| crystal | symmetry | case | functional | remark | result |
|---|---|---|---|---|---|
| hydroxylated monoclinic ZrO2(-111) facet bearing 4.5 bridging OH groups per square nanometer | - | reaction O-H* + HfCp(OMe)3 → O-Hf(OMe)3* + CpH (HfCp(OMe)3 = (cyclopentadienyl)trimethoxohafnium), 1.33 nm² periodic slab, gas held at 10 Pa | transition-state theory on r2SCAN+rVV10 | this method missed its lab check on sticking probabilities | log10 of the reverse rate constant in s⁻¹ (250 °C) 6.4; log10 of the reaction probability per collision (250 °C) 0.0 |
| the gas-phase reaction InF3(NH3) → InF3 + NH3 | - | - | a collision-limit estimate on PBE0-D3(BJ) | not checked against measurements | log10 of an upper bound on the high-pressure rate constant in s⁻¹ (200 °C) 1.8; log10 of an upper bound on the high-pressure rate constant in s⁻¹ (300 °C) 4.4; log10 of an upper bound on the high-pressure rate constant in s⁻¹ (400 °C) 6.3 |
| NiCl2 (10-14) | - | reaction Ni* + Cl* + H2O(g) → Ni(OH)* + HCl(g) at a top Ni atom (originally bonded to 5 Cl), in-plane supercell area: 1.44 nm2 | RPBE//r2SCAN+rVV10 | not checked against measurements | reaction energy of the ligand's uptake 0.37 eV |
| non-crystalline SiO2 with 4.1 surface OH groups per square nanometer | - | reaction O-[C3H9Si]* + HfCp(NMe2)3 → O-Hf(C5H5)(NMe2)2* + [C3H9Si]NMe2 (HfCp(NMe2)3 = (cyclopentadienyl)tris(dimethylamido)hafnium) at a full inhibitor layer of (dimethylamino)trimethylsilane (bound by SiMe3(NMe2) + H* → SiC3H9* + C2H7N; 2.8 per nm²), 1.45 nm² periodic slab model | rev-vdW-DF2//r2SCAN+rVV10 | not checked against measurements; an unconfirmed saddle; one patch of a glass that a learned potential made; the slab has a lower form | transition-state energy (relative to the separated reactants) 2.21 eV; activation barrier (from the adsorbed state) 2.75 eV |
| HI on an unpassivated Ge(100) wafer surface, p(2×2) with buckled dimers | - | coverage 0.78 per nm², reacted: split into I (on Ge) and H (on Ge), 1 I-H bond opened | rev-vdW-DF2//r2SCAN+rVV10 | the same calculation in r2SCAN+rVV10 missed its lab check | reactive adsorption energy from the gas (negative if exothermic) -1.91 eV |
| Sn-doped orthorhombic Pbcn HfO2 with 18.8% of cation sites doped | - | σ = 0, single SQS configuration, Hf26Sn6O64 | LDA | not checked against measurements | shortest edge of the pseudocubic cell 4.867 Å; middle edge of the pseudocubic cell 5.149 Å; longest edge of the pseudocubic cell 5.644 Å |
| cleavage of the Si–N bond by HF in water for the Si(NH2)3-N(CH3)SiH3 cluster model of SiCN | - | with 3 extra explicit water molecules and 1 M etchant, via an associative route | PBE0-D3(BJ)/SMD//B3LYP-D4 | this method missed its lab check | Gibbs energy of the fourth transition state relative to the separated reactants (Si-N breaks, 25 °C) -6.4 kJ/mol; Gibbs energy of the product complex relative to the separated reactants (25 °C) -83.4 kJ/mol |
| non-crystalline HfO2 with 6.7 surface OH groups per square nanometer | - | reaction O-H* + InMe3 → O-InMe2* + CH4 (InMe3 = trimethylindium), 1.19 nm² periodic slab, gas held at 10 Pa | transition-state theory on optB88-vdW//r2SCAN+rVV10 | r2SCAN+rVV10 missed its lab check on sticking probabilities; one patch of a glass that a learned potential made | Arrhenius activation energy of the reaction from the adsorbed state (250 °C) 0.32 eV; log10 of the rate constant of the reaction from the adsorbed state in s⁻¹ (250 °C) 9.5; log10 of the reverse rate constant in s⁻¹ (250 °C) 0.0; log10 of the reaction probability per collision (250 °C) 0.0 |
| Si-terminated B20 CoSi(201) with a flat, clean surface | - | as-cut spacing of 0.37 Å from the top layer to the (Si) layer below, primitive surface cell | PBEsol + Boltzmann transport | the same calculation in r2SCAN missed its lab check on pure metals; leaves out conduction by topological surface states; a lower electronic state was found but not used | diffuseness 1 - p of electron scattering (share of drift momentum lost, 0 if specular) 0.305; added resistivity times thickness per surface of a thick film (averaged over current directions) 55.94 μΩ cm nm; added resistivity times thickness per surface of a thick film (current along [010]) 31.50 μΩ cm nm; added resistivity times thickness per surface of a thick film (current along [10-2]) 79.92 μΩ cm nm; diffuseness 1 - p of electron scattering (share of drift momentum lost, 0 if specular) (before relaxation) 0.285; added resistivity times thickness per surface of a thick film (if it were fully diffuse) 183.22 μΩ cm nm |
| oxidative attack of aqueous HO2⁻ on the Ge–Si bond of the Ge(SiH3)(OH)2–SiH3 cluster model of SiGe | - | 2 extra explicit H2O, [etchant] = 1 M, multistep oxidation pathway | ωB97M-V/C-PCM//B3LYP-D4 | this method missed its lab check | Gibbs energy of the third intermediate relative to the separated reactants (with the bond broken and nothing in its place, 25 °C) -33.8 kJ/mol; Gibbs energy of the fourth transition state relative to the separated reactants (Ge-O forms and O-O breaks, 25 °C) 9.8 kJ/mol; Gibbs energy of the product complex relative to the separated reactants (25 °C) -470.2 kJ/mol |
| two-atom system of uncharged Zr and Xe in free space | - | spin treatment: unrestricted, state: lowest found | scalar-relativistic CCSD(T) | unlike r2SCAN's | net number of unpaired spins (1.6 Å apart) 2; net number of unpaired spins (2.2 Å apart) 2; net number of unpaired spins (2.4 Å apart) 2; net number of unpaired spins (2.6 Å apart) 2; net number of unpaired spins (2.8 Å apart) 2; net number of unpaired spins (3 Å apart) 2 |
| amorphous InGaZnO_x (In/Ga/Zn molar ratio 2/1/1) | - | Ga atom (with a share of the trapped electrons; neighbours O at 2.01, 2.04, 2.05 and 2.13 Å; nearest metal Zn at 2.69 Å; 1.56 Å from the defect) at an O vacancy (charge 0; the missing O was bonded to 2 Ga and 1 Zn; nearest metals Zn at 1.5 Å, Ga at 1.6 Å, Ga at 2.3 Å, Ga at 2.5 Å and Ga at 3.4 Å) | HSE06 ΔSCF on r2SCAN geometries | not checked against measurements; a learned potential made the glass | core-level Ga 2p binding-energy shift (relative to its element's mean in the defect-free film) -0.38 eV |
| amorphous In-Ga-Zn oxide (In:Ga:Zn = 1:4:1) | - | O atom (bonded to 2 Ga and 1 Zn at 1.85 to 2.04 Å), defect-free, quenched sample 1 | r²SCAN | such values missed their lab check; a learned potential made the glass | quadrupole coupling C_Q of ¹⁷O 4.93 MHz; field-gradient asymmetry η 0.38 |
| gaseous CoO2 | - | name: cobalt dioxide | PBE0-D3(BJ)//ωB97X-D3(BJ) | not checked against measurements; a ground state's spin is unsure | vertical ionization energy 10.59 eV; vertical electron affinity 2.98 eV; adiabatic electron affinity 3.13 eV |
| Si(100)-(2×1), with one H on each dimer atom | - | etch step H2O2(g) → OH (on the site's neighbour Si) + OH (on the site's own Si), with the surface's Si-Si parted (the first reaction of H2O2 near the Si-O back bond of (*O)2(*SiH)SiH; O inserted in two of its back bonds), 1.18 nm² cell | r2SCAN+rVV10 | - | change in the cell's outward dipole (at the transition state, from the surface before the step) -0.11 e Å; Hirshfeld charge of the reacting Si atom (at the transition state) 0.37 e; change in the cell's outward dipole (with the products adsorbed, from the surface before the step) 0.15 e Å |
| 5L-WSe2 in the AbA/CaC/AcA/CaC/AbA stacking configuration | - | bottom-up stacking notation, uppercase anions | r2SCAN+rVV10 | not checked against measurements | mean electrostatic potential at layer 5's atoms minus layer 4's (from the bottom) -53.8 mV; electron transfer upward from layer 4 to layer 5 1.49 ×10¹² cm⁻² |
| cleavage of the Si–O bond by H3PO4 in water for the SiF3-OSi(OH)3 cluster model of SiO2 | - | with 3 extra explicit water molecules and 1 M etchant, via an associative route | ωB97M-V/SMD//B3LYP-D4 | this method missed its lab check | Gibbs energy barrier at 25 °C (largest rise from the reactants or any minimum reached first) 40.8 kJ/mol; log10 of the Eyring rate per bond in s⁻¹ (25 °C, 1 mol/L of etchant) 5.6; log10 of the second-order Eyring rate constant per bond in L mol⁻¹ s⁻¹ (25 °C, dilute limit) 5.6 |
| an isolated pair of neutral C and Co atoms | - | lowest electronic state found, classical scattering by the repulsive part of the potential, C striking Co at rest, by laboratory energy | scalar-relativistic r2SCAN | not checked against measurements | nuclear stopping cross section (at 120 eV) 59.0 eV Å²; nuclear stopping cross section (at 361 eV) 107 eV Å²; nuclear stopping cross section (at 1204 eV) 168 eV Å²; nuclear stopping cross section (at 3611 eV) 208 eV Å² |
| Al1 Ti1 | P4/mmm | fluorine trapped by the aluminum vacancy, F adjacent to 4 Ti | r²SCAN | run without spin, though r2SCAN would give the crystal moments | shortest F-Ti distance 2.14 Å; distance of F from the nearest ideal Al site (a vacated one) 1.26 Å |
| isolated slab with 6 metal-atom layers built from bulk ferroelectric Pca21 Hf0.5Zr0.5O2 in the (100) orientation | - | peroxide-forming O adatoms at a coverage of 2 per 26 Å² on each side, polar axis along [001], Hf and Zr on alternating planes | r2SCAN+rVV10 | not checked against measurements; the k-mesh can miss a band edge | electron affinity (from the bulk band edge, polarization's positive face) 4.49 eV; electron affinity (from the bulk band edge, polarization's negative face) 4.63 eV |
| β-Si3N4(0001) with 6.0 NH2 and 6.0 NH per nm² | - | gain peak (mostly the symmetric N-H stretch of weakly hydrogen-bonded NH2 bonded to Si; the lower in wavenumber of 2 such) in the infrared difference spectrum (after less before, reacting groups only, field normal to the surface, 20 cm-1 line width) of the step N-H* + MoCl5 → N-MoCl4* + HCl, 1.5 nm² cell | r2SCAN+rVV10 | not checked against measurements; the product may have lower forms | infrared intensity gained (per cell, as that of one line of the same height) 54 km/mol |
| Hf(NH)F on Hf/N-terminated HfN(100) | - | - | RPBE//rev-vdW-DF2 | the same calculation in rev-vdW-DF2 missed its lab check | formation energy (against Hf(s), HF(g), NH3(g) and H2(g)) -2.46 eV |
| gas-phase reaction SiF3I → SiF3 + I | - | - | a collision-limit estimate on PBE0-D3(BJ) | not checked against measurements | log10 of an upper bound on the high-pressure rate constant in s⁻¹ (200 °C) -18.6; log10 of an upper bound on the high-pressure rate constant in s⁻¹ (300 °C) -12.5; log10 of an upper bound on the high-pressure rate constant in s⁻¹ (400 °C) -8.2 |
| elementary step Ta(NH)I4* → Ta(NH)I3* + I* on the N-terminated (10-11) surface of ε-phase TaN | - | - | rev-vdW-DF2 | a reactant or product has no intact minimum | Ta-I distance in the transition state (breaking bond) 3.58 Å; magnitude of the transition state's imaginary frequency (rigid slab) 27 cm-1; net Bader charge on the adsorbate in the transition state -1.12 e; zero-point correction to the forward barrier 0.00 eV |